Computed values

| formula | system | functional | remark | result |
|---|---|---|---|---|
| O vacancy with 2 F atoms added near the interface between amorphous Al2O3 and monolayer WSe2 | 1.7 Å from interface 1 on the amorphous Al2O3 side | HISS | one site in one model; shallow levels aren't counted | stable charge across the gap of monolayer WSe2 0.00 e |
| fluorinated wurtzite ZnO(0001), with 5.6 bridging F per nm² | reacted SiMe3Cl (split into C3H9FSi (with F from the slab, with no bond to the surface) and Cl (on Zn)), at a coverage of 0.92/nm² | r²SCAN on r²SCAN+rVV10 geometries | the slab has an unscreened polarization field; other products may be lower | shift of the vacuum level by the adsorbate (relative to the adsorbate-free surface) -0.76 eV |
| zircon-type HfSiO4 | argon interstitial, chemical potentials referenced to the elemental phases | rev-vdW-DF2 with HSE06 band edges | a lower state may be missing; not checked against measurements | formation energy with Fermi level in mid gap 7.42 eV; most stable charge with Fermi level in mid gap 0.00 e |
| gaseous ScCl2(NEtMe) | name: dichloro(ethylmethylamido)scandium | binary-encounter-Bethe (BEB) theory on G0W0 levels//ωB97X-D3(BJ) | not checked against measurements | total electron-impact ionization cross section at 10 eV 0.121 Å²; total electron-impact ionization cross section at 12 eV 0.647 Å²; total electron-impact ionization cross section at 15 eV 3.39 Å²; total electron-impact ionization cross section at 20 eV 8.46 Å²; total electron-impact ionization cross section at 30 eV 15.4 Å²; total electron-impact ionization cross section at 50 eV 20.8 Å² |
| amorphous indium gallium oxide (In:Ga = 1:2 in atomic ratio) with interstitial chlorine | for EF at the CB minimum and ½Cl2 as the reservoir, at the position where Cl settles at charge -1 as chloride, with bond distances of 2.62 Å to Ga and of 2.81 and 2.83 Å to In | DD-PBE0 | a learned potential made the glass; not checked against measurements; one site in one model | formation energy (charge -1) -1.16 eV |
| Mo(C6H6) adsorbed on Mo(110) with an O precoverage of 11.4 nm⁻² | 1.75 nm² of surface per periodic cell | rev-vdW-DF2 | the layer rearranges into a higher form than its reference, and a lower one may exist; the layer has a lower arrangement that the search missed | shortest bond from adsorbate Mo to surface Mo 2.54 Å; longest Mo-C bond length within the adsorbate 2.39 Å; longest C-C bond length within the adsorbate 1.43 Å |
| WOF4* dissociation into WOF3* and F* on the Si-terminated (112) surface of tetragonal WSi2 with 12.1 preadsorbed O atoms per nm² | 1.24 nm² of surface per periodic cell | optB88-vdW//rev-vdW-DF2 | the same calculation in rev-vdW-DF2 missed its lab check on clean surfaces' barriers; the barrier may be too high, as the path starts above the reactants' lowest state; the surface itself rearranges; the layer rearranges into a higher form than its reference, and a lower one may exist; may include a further rebuilding of the surface; DFT didn't follow the whole path; an earlier saddle may be higher; the clean surface's value is doubtful | energy of the transition state less that on the clean surface, both relative to the gas 0.89 eV |
| CH3OH* decomposition to CH2OH* and H* on the (111) face of iridium carrying 3.1 acetylacetonate groups per square nanometer | 1.61 nm² cell, acac: acetylacetonate | optB88-vdW//rev-vdW-DF2 | the same calculation in rev-vdW-DF2 missed its lab check on clean surfaces' barriers; the layer has a lower arrangement that the search missed; the search may have missed a lower arrangement of the layer; it binds differently on the clean surface; the clean surface's cell may differ in width | energy of the transition state less that on the clean surface, both relative to the gas 0.79 eV |